Simulation summary

DFT-r2SCAN run on Ti2RhIr (space group Cmmm) finished: Ti–Ir nearest-neighbor distance = 2.69 Å, Ti–Rh nearest-neighbor distance = 2.69 Å
DFT-r2SCAN run on TaRuRhPd (space group No. 47) finished: mean atomic volume = 14.6 A^3/atom